DFT results

amorphous Si55Ge45 oxide by r²SCAN+rVV10 (remark: a learned potential made the glass; the cells have voids) => harmonic specific heat at 500 K 0.758 J g⁻¹ K⁻¹, harmonic specific heat at 600 K 0.802 J g⁻¹ K⁻¹
amorphous Ga41In32Zn27 oxide by r²SCAN+rVV10 (remark: a learned potential made the glass; this method failed its lab check; its conductivities tend to be low) => Allen–Feldman thermal conductivity κAF at T = 600 K 0.844 W m⁻¹ K⁻¹
glassy Sb34Te36S30 by r²SCAN with HSE06's shift (remark: a learned potential made the glass; this method failed a lab check: Tauc gap, between like materials) => calculated optical band gap Eg from the Tauc plot 0.927 eV
amorphous Sn65In20W15 oxide by r²SCAN+rVV10 (remark: a learned potential made the glass) => harmonic specific heat at 500 K 0.421 J g⁻¹ K⁻¹, harmonic specific heat at 600 K 0.435 J g⁻¹ K⁻¹